| Crystal | Case | Functional | Remark | Incorporation energy relative to an isolated Co atom [eV] |
|---|---|---|---|---|
| interstitially incorporated Co in amorphous CaMgSi2O6 | charge state +2, EF at midgap, averaged over the lowest-energy site of each cell | DD-PBE0 on r2SCAN geometries | not checked against measurements; a learned potential made the glass | -4.17 |